First-principles data

HISS run on H_i in a-In-Sc-O (In:Sc = 5:1), mean over sites (remark: a learned potential made the glass; not checked against measurements) finished: transition level below conduction band (+1/-1, counting only the hydride at -1) = -0.68 eV
r2SCAN meta-GGA run on hydrogen interstitial defect in amorphous In-Sn-Zn oxide of metal composition In:Sn:Zn = 3:1:2, mean over sites (remark: a learned potential made the glass; not checked against measurements; the RPA puts such levels lower in energy; some of its traps are shallow in r2SCAN, and may ionise in a larger cell) finished: transition level below conduction band (+1/-1) = -1.11 eV, transition level below conduction band (+1/-1, after any downhill hop at each charge) = -1.11 eV
HISS run on fluorine incorporated in place of oxygen in an amorphous oxide of In, Ga and Zn in the atomic ratio 1:3:2, at an O site originally bonded to Ga at 1.87 Å, Ga at 1.87 Å, Ga at 1.88 Å (remark: a learned potential made the glass; not checked against measurements; one site in one model; one of its charges may have a lower form) finished: transition level below conduction band (+1/-1) = -0.47 eV
r2SCAN meta-GGA run on H_i in a-In-Si-O (In:Si = 14:1), 152-atom sample no. 5 (remark: a learned potential made the glass; not checked against measurements; the RPA puts such levels lower in energy) finished: transition level below conduction band (+1/-1, between each charge's most stable site, counting only the hydride at -1) = -1.60 eV